CdHg₅S₆ (P31m, No. 157) by rev-vdW-DF2 -> formation energy referenced to the P63mc phases of CdS and HgS 1.922 meV per atom